- Sr2TiRuO6 (space group No. 123), under 3 GPa pressure: GGA-PBEsol density of states within about 0.2 eV of the Fermi energy 0.355 states/eV per atom, spin polarization P close to the Fermi level 14.79 %, largest local spin magnetic moment μ_spin 0.330 μB